Simulation summary

Within GGA-PBEsol, Nb4CN3 [Cmmm, no. 65] is found to have a N(E) within ~0.4 eV of E_F of 0.415 states/eV per atom. The Ga_Sn defect in ordered Ge0.75Sn0.25 [P3m1, no. 156] (25% Ga substitution) was studied in GGA-PBE, where its N(E) within ~0.4 eV of E_F equals 0.155 states/eV per atom. VTaN2 [P31m, no. 157] was studied in AM05, where its N(E) within ~0.4 eV of E_F equals 0.221 states/eV per atom. Within GGA-PBEsol, ordered Sn0.25Ge1.75C [Cm, no. 8] is found to have a N(E) within ~0.4 eV of E_F of 0.146 states/eV per atom.